DFT results

* bismuth niobate (BiNbO₄) (No. 36): AM05 harmonic mean of the directional hole effective masses 1.506 mₑ
* Sc2SnO5 (Cmc21): DFT-r2SCAN harmonic mean of the directional hole effective masses 4.502 mₑ
* Sr4YSc7O16 (Pm): r2SCAN+D3(BJ)-ATM harmonic mean of the directional hole effective masses 2.080 mₑ
* AlGaIn₃P₅ (No. 8): DFT-r2SCAN harmonic mean of the directional hole effective masses 0.240 mₑ, maximum phonon frequency at Γ (simulation cell) 423.0 1/cm, mixing energy relative to Ga₄AlP₅ and In₄AlP₅ in the Imm2 structure 8.190 meV/atom
* ZnBiInS4 (Imma): DFT-r2SCAN (remark: doubtful) harmonic mean of the directional hole effective masses 0.761 mₑ
* Ga₂Si₂O₇ (No. 12): DFT-r2SCAN harmonic mean of the directional hole effective masses 1.622 mₑ
* BeCdSSe (No. 156): r2SCAN+rVV10 harmonic mean of the directional hole effective masses 0.436 mₑ
* TiSi₂C₃ (No. 156): TM harmonic mean of the directional hole effective masses 0.768 mₑ
* CdSrBaF₆ (No. 44): DFT (LDA) (remark: doubtful) harmonic mean of the directional hole effective masses 4.492 mₑ
* CdAg₂SiSTe₃ (No. 8): DFT-r2SCAN harmonic mean of the directional hole effective masses 0.535 mₑ
* PbHgSSe (P3m1): DFT-r2SCAN harmonic mean of the directional hole effective masses 0.626 mₑ
* PdNaCsO₂ (No. 12): DFT-PBEsol (remark: doubtful) harmonic mean of the directional hole effective masses 2.683 mₑ
* Al₂CdZnAs₂O₂ (No. 4): DFT-PBEsol harmonic mean of the directional hole effective masses 0.607 mₑ, Voigt–Reuss–Hill shear modulus 26.25 GPa, Hill-averaged Young's modulus 70.94 GPa, maximum phonon frequency at Γ (simulation cell) 654.5 1/cm, mixing energy relative to ZnAlAsO and CdAlAsO in the Pca21 structure -2.031 meV/atom, Poisson's ratio (Hill) 0.351
* Cu2ZnCl4 (I-42m): DFT-PBEsol harmonic mean of the directional hole effective masses 1.496 mₑ, Voigt–Reuss–Hill shear modulus 10.48 GPa, Hill-averaged Young's modulus 27.50 GPa, elastic stiffness constant C11 31.22 GPa, elastic stiffness constant C12 18.47 GPa
* Mg₄Ca₄SeSTe₆ (No. 6): DFT-r2SCAN harmonic mean of the directional hole effective masses 0.443 mₑ, maximum phonon frequency at Γ (simulation cell) 315.9 1/cm
* ZnHgCd₂S₄ (No. 115): AM05 harmonic mean of the directional hole effective masses 0.242 mₑ